Calculated properties

Calculations on an O vacancy (charge +1; the missing O was bonded to 1 In and 2 Ga; nearest metals Ga at 1.5 Å, Ga at 2.5 Å, In at 2.6 Å, In at 3.4 Å and Ga at 3.6 Å) in amorphous indium-gallium oxide (1:5 In:Ga) with r2SCAN meta-GGA (remark: not checked against measurements; a learned potential made the glass; this form is never the stable one in HSE06) yield an overall ESR hyperfine broadening from In, Ga and H nuclei (standard deviation σ) of 132.8 mT, a standard deviation of the full EPR spectrum due to In, Ga and H hyperfine splittings excluding the largest-contributing nucleus of 20.1 mT and a spin delocalization (participation ratio, fraction of the ~180-atom cell) of 0.023. With HSE06 on r2SCAN geometries, we obtain for an O vacancy (charge +1; the missing O was bonded to 2 In and 1 Ga; nearest metals In at 1.8 Å, Ga at 2.0 Å, Zn at 3.0 Å, In at 3.1 Å and Ga at 3.4 Å) in reduced-density amorphous InGaZnO$_4$ (ρ = 4.75 g cm⁻³) (remark: not checked against measurements; a learned potential made the glass; this form is never the stable one in HSE06) an overall ESR hyperfine broadening from In, Ga and H nuclei (standard deviation σ) of 203.4 mT, a standard deviation of the full EPR spectrum due to In, Ga and H hyperfine splittings excluding the largest-contributing nucleus of 29.3 mT and a spin delocalization (participation ratio, fraction of the ~170-atom cell) of 0.044. Calculations on an O vacancy (charge +1; the missing O was bonded to 2 In, 1 Ga and 1 Zn; nearest metals Zn at 1.6 Å, In at 1.9 Å, In at 2.4 Å, Ga at 2.6 Å and Ga at 3.7 Å) in amorphous In-Ga-Zn oxide (In:Ga:Zn = 2:3:1) with HSE06 on r2SCAN geometries (remark: not checked against measurements; a learned potential made the glass; it may ionize in a larger cell; this form is never the stable one in HSE06) yield an overall ESR hyperfine broadening from In, Ga and H nuclei (standard deviation σ) of 611.3 mT, a standard deviation of the full EPR spectrum due to In, Ga and H hyperfine splittings excluding the largest-contributing nucleus of 15.3 mT and a spin delocalization (participation ratio, fraction of the ~170-atom cell) of 0.028. With HSE06 on r2SCAN geometries, we obtain for interstitial H (charge 0; as H on metal; nearest metals Zn at 1.7 Å, In at 2.7 Å, In at 2.9 Å, Zn at 2.9 Å and In at 3.5 Å) in amorphous In-Ga-Zn oxide (In:Ga:Zn = 5:1:3) (remark: not checked against measurements; a learned potential made the glass; the structure isn't a minimum in HSE06; this form is never the stable one in HSE06) an overall ESR hyperfine broadening from In, Ga and H nuclei (standard deviation σ) of 21.9 mT, a standard deviation of the full EPR spectrum due to In, Ga and H hyperfine splittings excluding the largest-contributing nucleus of 10.3 mT and a spin delocalization (participation ratio, fraction of the ~170-atom cell) of 0.028. Calculations on an O vacancy (charge +1; the missing O was bonded to 3 Ga; nearest metals Ga at 1.5 Å, Ga at 1.9 Å, Ga at 2.2 Å, Ga at 3.2 Å and Ga at 3.6 Å) in amorphous gallium-zinc oxide (5:1 Ga:Zn) with HSE06 on r2SCAN geometries (remark: not checked against measurements; a learned potential made the glass; this form is never the stable one in HSE06) yield an overall ESR hyperfine broadening from In, Ga and H nuclei (standard deviation σ) of 71.9 mT, a standard deviation of the full EPR spectrum due to In, Ga and H hyperfine splittings excluding the largest-contributing nucleus of 38.0 mT and a spin delocalization (participation ratio, fraction of the ~170-atom cell) of 0.042. Calculations on an O vacancy (charge +1; the missing O was bonded to 1 In and 3 Ga; nearest metals Ga at 1.6 Å, Ga at 1.8 Å, Ga at 2.3 Å, In at 2.4 Å and Ga at 3.2 Å) in amorphous indium gallium zinc oxide with an atomic ratio of In:Ga:Zn = 1:3:2 with LAK on r2SCAN geometries (remark: not checked against measurements; a learned potential made the glass; this form is never the stable one in HSE06) yield an overall ESR hyperfine broadening from In, Ga and H nuclei (standard deviation σ) of 35.5 mT, a standard deviation of the full EPR spectrum due to In, Ga and H hyperfine splittings excluding the largest-contributing nucleus of 23.7 mT and a spin delocalization (participation ratio, fraction of the ~170-atom cell) of 0.055. Calculations on an O vacancy holding two H (charge +1; as H2; the missing O was bonded to 2 In and 2 Zn; nearest metals In at 2.1 Å, Zn at 2.3 Å, In at 2.6 Å, Zn at 3.0 Å and Ga at 3.4 Å) in amorphous In-Ga-Zn oxide (In:Ga:Zn = 1:1:2) with LAK on r2SCAN geometries (remark: not checked against measurements; a learned potential made the glass; it may ionize in a larger cell; this form is never the stable one in HSE06) yield an overall ESR hyperfine broadening from In, Ga and H nuclei (standard deviation σ) of 580.3 mT, a standard deviation of the full EPR spectrum due to In, Ga and H hyperfine splittings excluding the largest-contributing nucleus of 22.6 mT and a spin delocalization (participation ratio, fraction of the ~160-atom cell) of 0.031. With LAK on r2SCAN geometries, we obtain for an O vacancy (charge +1; the missing O was bonded to 1 In and 2 Ga; nearest metals In at 2.1 Å, Ga at 2.2 Å, Ga at 2.4 Å, Ga at 3.2 Å and In at 3.8 Å) in amorphous In-Ga-Zn oxide (In:Ga:Zn = 3:2:1) (remark: not checked against measurements; a learned potential made the glass; this form is never the stable one in HSE06) an overall ESR hyperfine broadening from In, Ga and H nuclei (standard deviation σ) of 131.8 mT, a standard deviation of the full EPR spectrum due to In, Ga and H hyperfine splittings excluding the largest-contributing nucleus of 10.9 mT and a spin delocalization (participation ratio, fraction of the ~170-atom cell) of 0.025.